First-principles data

At the RPBE level, regular Si–Si pair bond in the near-interface region of Si4O5N2 on Si(001) (1.0 Å into the Si from interface 1, total charge 0, reaction: Si-Si + H2S → Si-SH + H-Si) (remark: one path at one site in one model; not checked against measurements) shows a ΔE_IS vs. neutral site + H2S(g) of 0.60 eV, an apparent reaction barrier measured from the isolated neutral site and gaseous H2S of 2.50 eV and an energy of the reaction-path end point relative to the neutral site and H2S at infinite separation of 1.55 eV.